Cu₄Mg₈Y(211) surface [I4/mmm] by r²SCAN => E_surf 1.03 J m⁻²
TlNa₃Br₆ [P2₁/c] by r2SCAN+rVV10 => density 4.43 g cm⁻³, energy above the convex hull of competing phases 21 meV per atom, atomization energy per atom 2.75 eV per atom
Ho₂TeSe₂(013) surface [Fddd] by r2SCAN+rVV10 => E_surf 0.58 J m⁻²
Sn₂CaO₄ [Imma] by HSE => computed E_g 2.37 eV
AlBa₃As₃(001) surface [Cmce] by r2SCAN+rVV10 => E_surf 0.46 J m⁻²
Mg3Au6In [P21/m] by r²SCAN => compression modulus 100 GPa
ScTiAs [P4/nmm] by GGA-PBEsol => computed E_g 0.00 eV
Zn2PN3 [Cmc21] by r²SCAN => electron effective mass in the lightest direction 0.31 m0, effective electron mass m_n* in the direction of largest mass 0.38 m0, energy of the next band above the CBM at the same k-point, relative to the CBM 2.01 eV, minimum energy separation to the next conduction band for states near the CBM 1.92 eV, energy separation between the CBM and the opposite-spin conduction band edge 0.00 eV, hole effective mass in the lightest direction 0.65 m0